Simulation summary

B2BaO6Sn (R-3)
functional: r²SCAN
net spin moment: 0.00 μB/atom

ClCu2Se (I-42d)
functional: HSE06+D3
net spin moment: 0.25 μB/atom

weberite-type Ag2F7GaMg
functional: r²SCAN
V/N: 12.9 Å³ per atom

Al5GeRu6 (Cmmm)
functional: r²SCAN+rVV10
shear modulus μ: 123 GPa
Young's modulus E: 313 GPa

Pt9SbSc2 (P4/mmm)
functional: r²SCAN+rVV10
crystallographic density D_x: 17.19 g cm⁻³
E_hull (compound itself excluded from the hull): 27 meV atom⁻¹
cohesive energy: 6.34 eV atom⁻¹
density of states at the Fermi energy: 0.48 per eV per atom

BiBr4O4Sb3 (Amm2)
functional: r²SCAN+rVV10
V/N: 20.2 Å³ per atom

Zn2In2O5 (R3m)
functional: r²SCAN
crystallographic density D_x: 6.30 g cm⁻³
E_hull (compound itself excluded from the hull): 94 meV atom⁻¹
cohesive energy: 4.10 eV atom⁻¹

Hf2Si2Ti(201) surface (P4/mbm)
functional: GGA-PBEsol
E_vac − E_F: 4.32 eV

Ca2Cl5Tl (P2_1/c)
functional: optB88-vdW
crystallographic density D_x: 3.83 g cm⁻³
E_hull (compound itself excluded from the hull): 3 meV atom⁻¹

IrSb (P63/mmc)
functional: r²SCAN with the RPA's correction
mean energy of a vacancy set including the random-phase approximation correction: 1.22 eV

O7Sr3Zr2 (I4/mmm)
functional: HSE
formation energy: -3.28 eV atom⁻¹

Gd3Pd5 (Cmcm)
functional: GGA-PBEsol
remark: the magnetic order is undecided
net spin moment: 0.89 μB/atom